DFT (r2SCAN) run on Lu2ScGa3O9 (space group P63cm) finished: magnetic moment = 0.0 μB/atom
DFT (r2SCAN) run on NaAuO2 (sodium aurate) (space group No. 141) finished: magnetic moment = 0.0 μB/atom
r2SCAN+U run on titanium niobium oxide TiNbO4 (space group No. 109) finished: magnetic moment = 0.0 μB/atom
DFT (r2SCAN) run on Li3Mn4CoNi4Si4 (space group No. 215) finished: magnetic moment = 1.1 μB/atom